rev-vdW-DF2//PBE0-D3(BJ) run on gas-phase reaction Al(Me-amd)(C2H5)2 → Al(Me-amd)(C2H5) + C2H5, Me-amd: N,N'-dimethylacetamidinate (remark: not checked against measurements) finished: ΔH_rxn at 298 K = 309.9 kJ mol⁻¹
PBE0-D3(BJ)//ωB97X-D3(BJ) run on gas-phase addition of HI to MoO2F2 to form MoO(OH)F2I (remark: not checked against measurements) finished: heat of reaction ΔH at 298 K = -29.1 kJ mol⁻¹
ωB97M(2)//PBE0-D3(BJ) run on gas-phase reaction SiH3(NEt2) + NH3 → SiH3(NH2) + HNEt2 (remark: not checked against measurements) finished: heat of reaction at 298 K (ΔH, negative if exothermic) = -2.7 kJ mol⁻¹
PBE0-D3(BJ)//ωB97X-D3(BJ) run on gas-phase formation of MoHI3 and Al(CH3)2I from MoI4 and AlH(CH3)2 via ligand exchange (remark: not checked against measurements) finished: heat of reaction ΔH at 298 K = -29.7 kJ mol⁻¹
ωB97M(2)//PBE0-D3(BJ) run on gas-phase reaction Rh(MeCp)(CO)2 + NH3 → Rh(NH2)(CO)2 + MeCpH (remark: not checked against measurements) finished: heat of reaction at 298 K (ΔH, negative if exothermic) = 207.2 kJ mol⁻¹
ωB97M(2)//PBE0-D3(BJ) run on the gas-phase reaction Hf(NEtMe)(OMe)3 → Hf(NHMe)(OMe)3 + C2H4 (remark: not checked against measurements) finished: heat of reaction at 298 K (ΔH, negative if exothermic) = 87.9 kJ mol⁻¹
PBE0-D3(BJ)//ωB97X-D3(BJ) run on gas-phase reaction Ru(C2H5)Cp(CO) + SiH3NHSiH3 → RuH(N(SiH3)2)(C2H5)Cp(CO), second reactant: a molecular model of an imide bridge; surface modeled: silicon nitride (remark: not checked against measurements; a species has a lower, rearranged form) finished: heat of reaction ΔH at 298 K = 41.7 kJ mol⁻¹
r2SCAN-D4//PBE0-D3(BJ) run on gas-phase reaction AuMe3(PMe3) + HF → AuMe2F(PMe3) + CH4 (remark: not checked against measurements) finished: heat of reaction at 298 K (ΔH, negative if exothermic) = -79.4 kJ mol⁻¹